First-principles data

DFT (PBEsol) gives a neutral Ir-on-Al antisite defect (next to 3 Al and 3 Ir) in monoclinic Ca$_2$Ir$_2$Al$_3$ (No. 12) (pure-element reservoirs, 28-atom supercell) a defect formation energy of 1.46 eV.
r2SCAN meta-GGA gives the (10$\bar{1}$0) surface of hexagonal PdNiSn (No. 189) (film 12.2 angstroms in thickness) a density of states within about 0.2 eV of the Fermi energy of 0.412 states/eV per atom.
HSE06 hybrid DFT predicts that a neutral As-on-Ga antisite (site 4 of 4) in Ga8PAs7 (Cmm2) (32-atom cell, from the pure elements) (remark: doubtful: it includes the strain energy of another functional's geometry) has a defect formation energy of 2.64 eV.
r2SCAN meta-GGA gives a thin film exposing the (010) face of CaNiAl (film thickness ~8 Å, plane indexed on the ordered lattice, Pd replacing the outermost Ni atoms) a work function φ of 3.07 eV.
DFT (PBEsol) predicts that Hg substituting for Al (site 1 of 2) in CuAl3 (I4/mmm) (1 in 24) has an energy of substitution of 0.31 eV.
r2SCAN meta-GGA predicts that orthorhombic HfZr$_2$Rh$_2$NiAl$_3$ (No. 38) has a heat of formation of -0.85 eV/atom.
DFT (PBEsol) gives a neutral Ba monovacancy (6-fold site) in orthorhombic Ba$_2$SiS$_4$ (No. 40) (pure-element reservoirs, 28-atom supercell) a defect formation energy of 6.91 eV.
HSE06 hybrid DFT gives Mg2CdZnSe4 (Cm) a shortest interatomic distance of 2.492 Å.
mBEEF predicts that a neutral Se monovacancy (next to 3 In and 3 Sb) in a sheet of InSbSe$_3$ (20-atom simulation cell) has an electron affinity χ of 4.78 eV.
DFT (PBEsol) predicts that TiNiGe half-Heusler has an ε$_s$ of 27.8.
EAM (force field) predicts that Ni3CuAl2 (Cmmm) (remark: doubtful: it relaxed to a cell whose proportions differ from the given one's by over 8%) has a bulk modulus K of 59 GPa.
DFT (PBEsol) gives triclinic BiSb$_7$O$_{12}$ (No. 1) an electron effective mass of 0.83 m_e.
HSEsol gives Co5Pt2 (C2/m) a net spin moment of 1.53 Bohr magnetons per atom.
HSE06 hybrid DFT gives a substitutional Zr impurity at the W site (next to 4 Ag, 4 Al and 4 Cu) in tetragonal W$_2$Ag$_2$CuAl$_3$ (No. 99) (1 in every 8 substituted) a density of states within about 0.4 eV of the Fermi energy of 0.431 states/eV per atom.
DFT (PBEsol) gives the (11-20) surface of Pt3Ag (R-3m) (4.1 Å film) a surface energy σ of 2.14 J/m2.
DFT (PBEsol) predicts that tetragonal Sc$_5$Pt$_4$Zn (No. 123) has a lowest optical-branch frequency at the BZ center (negative for an imaginary mode) of 48.62 1/cm.
r2SCAN meta-GGA predicts that the (101) surface of tetragonal MnFe$_2$Ni$_3$ (No. 123) (film 9.5 angstroms in thickness) (remark: doubtful: it includes the strain energy of another functional's geometry) has a surface energy σ of 2.34 J/m2.
HSE06 hybrid DFT gives W a Voigt-Reuss-Hill Poisson ratio ν$_{VRH}$ of 0.299, a longitudinal acoustic velocity (polycrystalline average) of 5.243 km/s, a transverse wave speed c$_T$ in a polycrystalline solid of 2.805 km/s and an elastic Debye temperature θ$_D$ of 371.6 K. Experimentally, it has a Poisson's ratio of 0.28 (bulk), a longitudinal speed of sound of 5410 m/s (polycrystal, drawn), a transverse speed of sound of 2.86 km/s (298 K) and a Debye temperature of 400 K (calorimetric, low-temperature limit).
vdW-DF3-opt1 gives the (100) surface of SrRuPF (P4/nmm) (4.0 Å film) an electron affinity χ of 4.09 eV.
DFT-LDA predicts that the (001) surface of tetragonal Sc$_4$O$_5$ (No. 87) (film 8.6 angstroms in thickness) has a density of states within about 0.2 eV of the Fermi energy of 0.281 states/eV per atom.
r2SCAN meta-GGA gives the (110) surface of monoclinic La$_3$Au$_2$As$_4$ (No. 12) (film 7.9 angstroms in thickness) a density of states within about 0.2 eV of the Fermi energy of 0.365 states/eV per atom.
DFT-LDA predicts that a nanosheet of rhombohedral InGaSTe (No. 160) (1L) (remark: doubtful) has an electron affinity χ of 4.80 eV.
r2SCAN meta-GGA gives V2Co2RhPt (Pm) a cell volume per atom of 12.5 Å3/atom.
BEEF-vdW predicts that Co substituting for Ni in Ni3N (P6322) (1 in 18) has a density of states within about 0.4 eV of the Fermi energy of 0.783 states/eV per atom.
DFT-LDA predicts that the (001) surface of tetragonal YGe (No. 141) (film 21.3 angstroms in thickness) (remark: doubtful: it includes the strain energy of another functional's geometry) has a surface energy σ of 1.10 J/m2.
DFT (PBEsol) gives Cr substituting for Al in delafossite AgAlO2 (R-3m) (1 in 16) a total magnetization of the cell of 3 μB and a largest single-site spin moment (m$_{max}$) of 2.470 μB.
DFT (PBEsol) predicts that the (100) surface of tetragonal BaPd$_2$InAl (No. 129) (film 6.8 angstroms in thickness) has a work function φ of 3.50 eV.
HSE06 hybrid DFT predicts that a neutral Si monovacancy in hexagonal Hf$_4$C$_2$SiGe (No. 187) (32-atom simulation cell) has a density of states within about 0.4 eV of the Fermi energy of 0.315 states/eV per atom.
DFT (PBEsol) predicts that the (100) surface of tetragonal LaRu$_2$GeSi (No. 107) (film 6.3 angstroms in thickness) has a density of states within about 0.2 eV of the Fermi energy of 0.693 states/eV per atom.
TM gives Pt substituting for Rh in ScRh2Si2 (I4/mmm) (1 in 10) (remark: doubtful: it includes the strain energy of another functional's geometry) an energy of substitution of 0.17 eV.
HSE06 hybrid DFT predicts that the (110) surface of monoclinic Ti$_6$N$_5$ (No. 12) (film 8.5 angstroms in thickness) has a density of states within about 0.2 eV of the Fermi energy of 0.383 states/eV per atom.
DFT (PBEsol) predicts that the (010) surface of orthorhombic Tl$_2$HgSe$_2$ (No. 55) (film 17.1 angstroms in thickness) has an IP of 5.08 eV.